With a collision-limit estimate on r2SCAN-D4//PBE0-D3(BJ), we obtain for the gas-phase reaction Zn(Me-amd)2 → Zn(Me-amd) + Me-amd (Me-amd: N,N'-dimethylacetamidinato) (remark: not checked against measurements) a log10 of an upper bound on the high-pressure rate constant in s⁻¹ at 200 °C of -17.2, a log10 of an upper bound on the high-pressure rate constant in s⁻¹ at 300 °C of -10.6 and a log10 of an upper bound on the high-pressure rate constant in s⁻¹ at 400 °C of -6.0.